LC-ωPBE-D3(BJ)/SMD//B3LYP-D4 with no outer waters gives the aqueous conversion of [RuOF4(OH)]⁻ (octahedral, singlet) to [RuOF4(OH)]⁻ (octahedral, triplet) (remark: not checked against measurements) a standard ΔG at 25 °C of 3.4 kJ/mol.

PBE0-D3(BJ)/SMD//B3LYP-D4 with no outer waters gives the aqueous conversion of [Ru(C2H3O3)(H2O)4]²⁺ (octahedral, doublet, ligand bound by 1 alcohol OH and 1 carboxyl O, protonated at coordinated alcohol O) to [Ru(C2H3O3)(H2O)5]²⁺ (octahedral, doublet, ligand bound by 1 alcohol O, protonated at carboxyl O) (balanced by liquid water; ligand, in any protonation state: glycolate) (remark: not checked against measurements) a standard ΔG at 25 °C of 14.9 kJ/mol.

ωB97M-V/SMD//B3LYP-D4 with no outer waters predicts that the aqueous conversion of [RuO2(OH)(H2O)2]⁺ (trigonal bipyramidal, singlet) to [RuO2(OH)(H2O)2]⁺ (trigonal bipyramidal, triplet) (remark: not checked against measurements; a closed shell was kept, though an open one is lower) has a standard ΔG at 25 °C of -3.2 kJ/mol.

ωB97M-V/SMD//B3LYP-D4 with no outer waters gives the aqueous conversion of [In(CH3N5)(OH)(H2O)4]²⁺ (octahedral, singlet, ligand bound by 1 ring N, protonated at ring N) to [In(CH3N5)(OH)(H2O)5]²⁺ (pentagonal bipyramidal, singlet, ligand bound by 1 ring N, protonated at ring N) (balanced by liquid water; ligand, in any protonation state: 5-aminotetrazolate) (remark: not checked against measurements) a standard ΔG at 25 °C of 21.8 kJ/mol.

r²SCAN-D4/SMD//B3LYP-D4 with no outer waters predicts that the aqueous conversion of [SiO(H2SiO4)(H3SiO4)(OH)]²⁻ (tetrahedral, singlet, ligand bound by 2 O, protonated at O ×5) to [Si(H2SiO4)(H3SiO4)(OH)3]²⁻ (trigonal bipyramidal, singlet, ligand bound by 2 O, protonated at O ×5) (balanced by liquid water; ligand, in any protonation state: silicate) (remark: not checked against measurements) has a standard ΔG at 25 °C of 29.5 kJ/mol.

PBE0-D3(BJ)/SMD//B3LYP-D4 with no outer waters predicts that the aqueous conversion of [Ru(C4H4O6)(H2O)4]⁺ (octahedral, doublet, ligand bound by 1 alcohol O and 1 carboxyl O, protonated at alcohol O and carboxyl O) to [Ru(C4H5O6)(OH)(H2O)4]⁺ (octahedral, doublet, ligand bound by 1 carboxyl O, protonated at alcohol O ×2 and carboxyl O) (balanced by liquid water; ligand, in any protonation state: L-tartrate) (remark: not checked against measurements) has a standard ΔG at 25 °C of 17.1 kJ/mol.

ωB97M-V/SMD//B3LYP-D4 with no outer waters gives the aqueous conversion of [Si(C4H4O6)(OH)3]⁻ (trigonal bipyramidal, singlet, ligand bound by 1 alcohol O and 1 carboxyl O, protonated at alcohol O and carboxyl O) to [Si(C4H3O6)(OH)2]⁻ (tetrahedral, singlet, ligand bound by 1 alcohol O and 1 carboxyl O, protonated at alcohol O) (balanced by liquid water; ligand, in any protonation state: L-tartrate) (remark: not checked against measurements) a standard ΔG at 25 °C of 17.9 kJ/mol.

LC-ωPBE-D3(BJ)/SMD//B3LYP-D4 with no outer waters gives the aqueous conversion of [Ce(NH3)(H2O)8]⁴⁺ (tricapped trigonal prismatic, singlet) to [Ce(NH3)(H2O)7]⁴⁺ (square antiprismatic, singlet) (balanced by liquid water) (remark: not checked against measurements) a standard ΔG at 25 °C of -2.6 kJ/mol.

LC-ωPBE-D3(BJ)/SMD//B3LYP-D4 with no outer waters predicts that the aqueous conversion of [In(C4H4O6)(H2O)4]⁺ (octahedral, singlet, ligand bound by 1 alcohol O and 1 carboxyl O, protonated at alcohol O and carboxyl O) to [In(C4H5O6)(OH)(H2O)4]⁺ (octahedral, singlet, ligand bound by 1 carboxyl O, protonated at alcohol O ×2 and carboxyl O) (balanced by liquid water; ligand, in any protonation state: L-tartrate) (remark: not checked against measurements) has a standard ΔG at 25 °C of 21.9 kJ/mol.

ωB97M-V/SMD//B3LYP-D4 with 12 explicit outer waters and a learned potential's vibrations gives the aqueous conversion of [Sc(C4H4O6)(H2O)4]⁺ (pentagonal bipyramidal, singlet, ligand bound by 1 alcohol OH and 2 carboxyl O, protonated at alcohol O and coordinated alcohol O) to [Sc(C4H4O6)(H2O)5]⁺ (square antiprismatic, singlet, ligand bound by 1 alcohol OH and 2 carboxyl O, protonated at alcohol O and coordinated alcohol O) (balanced by liquid water; ligand, in any protonation state: L-tartrate) (remark: not checked against measurements; unsure by about 10 kJ/mol) a standard ΔG at 25 °C of 5.0 kJ/mol.

ωB97M-V/SMD//B3LYP-D4 with no outer waters predicts that the aqueous conversion of [Ta(C3H6NO3)(OH)4] (octahedral, singlet, ligand bound by 1 alcohol O and 1 carboxyl O, protonated at amine N) to [Ta(C3H5NO3)(OH)3(H2O)] (pentagonal bipyramidal, singlet, ligand bound by 1 alcohol O, 1 amine N and 1 carboxyl O) (balanced by liquid water; ligand, in any protonation state: L-serinate) (remark: not checked against measurements) has a standard ΔG at 25 °C of 12.0 kJ/mol.

r²SCAN-D4/SMD//B3LYP-D4 with no outer waters predicts that the aqueous conversion of [Si(C2H3O2)2(OH)2] (tetrahedral, singlet, ligand bound by 2 carboxyl O) to [Si(C2H3O2)2(OH)2(H2O)] (trigonal bipyramidal, singlet, ligand bound by 2 carboxyl O) (balanced by liquid water; ligand, in any protonation state: acetate) (remark: not checked against measurements) has a standard ΔG at 25 °C of 8.0 kJ/mol.

LC-ωPBE-D3(BJ)/SMD//B3LYP-D4 with no outer waters gives the aqueous conversion of [Si(C6H6O7)(OH)3]⁻ (trigonal bipyramidal, singlet, ligand bound by 1 alcohol O and 1 carboxyl O, protonated at carboxyl O ×2) to [Si(C6H5O7)(OH)2]⁻ (tetrahedral, singlet, ligand bound by 1 alcohol O and 1 carboxyl O, protonated at carboxyl O) (balanced by liquid water; ligand, in any protonation state: citrate) (remark: not checked against measurements) a standard ΔG at 25 °C of 2.4 kJ/mol.

LC-ωPBE-D3(BJ)/SMD//B3LYP-D4 with no outer waters gives the aqueous conversion of [WO2(C2O4)(OH)(H2O)]⁻ (distorted octahedral, singlet, ligand bound by 2 carboxyl O) to [WO2(C2O4)(OH)]⁻ (trigonal bipyramidal, singlet, ligand bound by 2 carboxyl O) (balanced by liquid water; ligand, in any protonation state: oxalate) (remark: not checked against measurements) a standard ΔG at 25 °C of 6.0 kJ/mol.

PBE0-D3(BJ)/SMD//B3LYP-D4 with no outer waters gives the aqueous conversion of [Ta(C2H3O2)(OH)4(H2O)] (octahedral, singlet, ligand bound by 1 carboxyl O) to [TaO(C2H3O2)(OH)2(H2O)] (octahedral, singlet, ligand bound by 2 carboxyl O) (balanced by liquid water; ligand, in any protonation state: acetate) (remark: not checked against measurements) a standard ΔG at 25 °C of 18.3 kJ/mol.

r²SCAN-D4/SMD//B3LYP-D4 with no outer waters predicts that the aqueous conversion of [GaCl3(H2O)] (tetrahedral, singlet) to [GaCl3(H2O)3] (octahedral, singlet) (balanced by liquid water) (remark: not checked against measurements) has a standard ΔG at 25 °C of 18.7 kJ/mol.

LC-ωPBE-D3(BJ)/SMD//B3LYP-D4 with no outer waters gives the aqueous conversion of [Ni(C6H6NO6)(H2O)2]⁻ (octahedral, triplet, ligand bound by 1 amine N and 3 carboxyl O) to [Ni(C6H6NO6)(H2O)3]⁻ (octahedral, triplet, ligand bound by 1 amine N and 2 carboxyl O) (balanced by liquid water; ligand, in any protonation state: nitrilotriacetate) (remark: not checked against measurements) a standard ΔG at 25 °C of 31.2 kJ/mol.

PBE0-D3(BJ)/SMD//B3LYP-D4 with no outer waters gives the aqueous conversion of [Cr(OH)(H2O)4]⁺ (square pyramidal, quintet) to [Cr(OH)(H2O)3]⁺ (square planar, quintet) (balanced by liquid water) (remark: not checked against measurements) a standard ΔG at 25 °C of 2.3 kJ/mol.

r²SCAN-D4/SMD//B3LYP-D4 with no outer waters predicts that the aqueous conversion of [Sn(C2H4O7P2)(H2O)2]²⁻ (distorted seesaw, singlet, ligand bound by 2 phosphoryl O, protonated at alcohol O) to [Sn(C2H5O7P2)(OH)]²⁻ (trigonal pyramidal, singlet, ligand bound by 2 phosphoryl O, protonated at alcohol O and phosphoryl O) (balanced by liquid water; ligand, in any protonation state: 1-hydroxyethane-1,1-diphosphonate) (remark: not checked against measurements) has a standard ΔG at 25 °C of -3.2 kJ/mol.

r²SCAN-D4/SMD//B3LYP-D4 with no outer waters predicts that the aqueous conversion of [CrF(OH)3(H2O)2]⁻ (octahedral, quartet) to [CrF(OH)3(H2O)]⁻ (square pyramidal, quartet) (balanced by liquid water) (remark: not checked against measurements) has a standard ΔG at 25 °C of 19.3 kJ/mol.

PBE0-D3(BJ)/SMD//B3LYP-D4 with no outer waters gives the aqueous conversion of [Co(C2H7NO)(H2O)4]²⁺ (octahedral, quartet, ligand bound by 1 alcohol OH and 1 amine N, protonated at coordinated alcohol O) to [Co(C2H7NO)(H2O)5]²⁺ (octahedral, quartet, ligand bound by 1 amine N, protonated at alcohol O) (balanced by liquid water; ligand, in any protonation state: ethanolamine) (remark: not checked against measurements) a standard ΔG at 25 °C of 19.9 kJ/mol.

PBE0-D3(BJ)/SMD//B3LYP-D4 with no outer waters gives the aqueous conversion of [WO2(C2H4O2)(OH)2(H2O)] (distorted octahedral, singlet, ligand bound by 1 carboxyl O, protonated at carboxyl O) to [WO2(C2H3O2)(OH)(H2O)2] (octahedral, singlet, ligand bound by 1 carboxyl O) (balanced by liquid water; ligand, in any protonation state: acetate) (remark: not checked against measurements) a standard ΔG at 25 °C of 5.4 kJ/mol.

LC-ωPBE-D3(BJ)/SMD//B3LYP-D4 with no outer waters gives the aqueous conversion of [Ta(SO4)2(OH)(H2O)3] (dodecahedral, singlet, ligand bound by 4 sulfuryl O) to [Ta(HSO4)(SO4)(OH)2(H2O)2] (pentagonal bipyramidal, singlet, ligand bound by 3 sulfuryl O, protonated at sulfuryl O) (balanced by liquid water; ligand, in any protonation state: sulfate) (remark: not checked against measurements) a standard ΔG at 25 °C of 5.8 kJ/mol.

LC-ωPBE-D3(BJ)/SMD//B3LYP-D4 with no outer waters predicts that the aqueous conversion of [Ti(C2H3O3)(OH)3(H2O)] (distorted octahedral, singlet, ligand bound by 1 alcohol OH and 1 carboxyl O, protonated at coordinated alcohol O) to [Ti(C2H2O3)(OH)2(H2O)2] (octahedral, singlet, ligand bound by 1 alcohol O and 1 carboxyl O) (balanced by liquid water; ligand, in any protonation state: glycolate) (remark: not checked against measurements) has a standard ΔG at 25 °C of -4.8 kJ/mol.

r²SCAN-D4/SMD//B3LYP-D4 with no outer waters predicts that the aqueous conversion of [In(NO3)(OH)(H2O)4]⁺ (octahedral, singlet, ligand bound by 1 O) to [In(NO3)(OH)(H2O)5]⁺ (pentagonal bipyramidal, singlet, ligand bound by 1 O) (balanced by liquid water; ligand, in any protonation state: nitrate) (remark: not checked against measurements) has a standard ΔG at 25 °C of 16.1 kJ/mol.

ωB97M-V/SMD//B3LYP-D4 with 12 explicit outer waters and a learned potential's vibrations predicts that the aqueous conversion of [Ta(C4H2O4)(OH)3(H2O)] (octahedral, singlet, ligand bound by 2 carboxyl O) to [Ta(C4H3O4)(OH)4(H2O)] (octahedral, singlet, ligand bound by 1 carboxyl O, protonated at carboxyl O) (balanced by liquid water; ligand, in any protonation state: maleate) (remark: not checked against measurements; unsure by about 10 kJ/mol) has a standard ΔG at 25 °C of 15.0 kJ/mol.

PBE0-D3(BJ)/SMD//B3LYP-D4 with no outer waters gives the aqueous conversion of [Y(NH3)(OH)(H2O)6]²⁺ (dodecahedral, singlet) to [Y(NH3)(OH)(H2O)5]²⁺ (capped octahedral, singlet) (balanced by liquid water) (remark: not checked against measurements) a standard ΔG at 25 °C of -6.3 kJ/mol.

ωB97M-V/SMD//B3LYP-D4 with no outer waters gives the aqueous conversion of [Co(NH3)(OH)(H2O)4]⁺ (octahedral, quartet) to [Co(NH3)(OH)(H2O)3]⁺ (trigonal bipyramidal, quartet) (balanced by liquid water) (remark: not checked against measurements; a structure keeps a stray imaginary mode) a standard ΔG at 25 °C of 3.9 kJ/mol.

LC-ωPBE-D3(BJ)/SMD//B3LYP-D4 with no outer waters predicts that the aqueous conversion of [In(C3H2O4)(OH)(H2O)3] (octahedral, singlet, ligand bound by 2 carboxyl O) to [In(C3H3O4)(OH)2(H2O)3] (octahedral, singlet, ligand bound by 1 carboxyl O, protonated at carboxyl O) (balanced by liquid water; ligand, in any protonation state: malonate) (remark: not checked against measurements) has a standard ΔG at 25 °C of 36.6 kJ/mol.

LC-ωPBE-D3(BJ)/SMD//B3LYP-D4 with no outer waters predicts that the aqueous conversion of [Cu(CH2N5)(OH)(H2O)3] (square pyramidal, doublet, ligand bound by 1 ring N) to [Cu(CH2N5)(OH)(H2O)2] (square planar, doublet, ligand bound by 1 ring N) (balanced by liquid water; ligand, in any protonation state: 5-aminotetrazolate) (remark: not checked against measurements) has a standard ΔG at 25 °C of -2.6 kJ/mol.

ωB97M-V/SMD//B3LYP-D4 with no outer waters gives the aqueous conversion of [Ni(C2H4NO2)2(H2O)2] (octahedral, triplet, ligand bound by 2 amine N and 2 carboxyl O) to [Ni(C2H4NO2)2(H2O)3] (octahedral, triplet, ligand bound by 2 amine N and 1 carboxyl O) (balanced by liquid water; ligand, in any protonation state: glycinate) (remark: not checked against measurements) a standard ΔG at 25 °C of 28.3 kJ/mol.

PBE0-D3(BJ)/SMD//B3LYP-D4 with no outer waters predicts that the aqueous conversion of [Cr(C2H4O7P2)(H2O)4]⁻ (octahedral, quartet, ligand bound by 2 phosphoryl O, protonated at alcohol O) to [Cr(C2H5O7P2)(OH)(H2O)3]⁻ (octahedral, quartet, ligand bound by 2 phosphoryl O, protonated at alcohol O and phosphoryl O) (balanced by liquid water; ligand, in any protonation state: 1-hydroxyethane-1,1-diphosphonate) (remark: not checked against measurements) has a standard ΔG at 25 °C of -6.1 kJ/mol.